Simulation summary

compound, case, functional, remark, binding energy to the surface (negative if bound) [eV]
AlMe3 adsorbed on amorphous SiO2 with 2.1 OSiMe3 and 2.1 OH per nm², "coverage 0.69 per nm², intact", RPBE-D3//r2SCAN+rVV10, "not checked against measurements; distant slab atoms move, so it may depend on the cell's size; one small patch, and a learned potential made the glass; counts from the monomer, though the vapour can be largely dimers; the surface is metastable, as it has a lower form", -0.88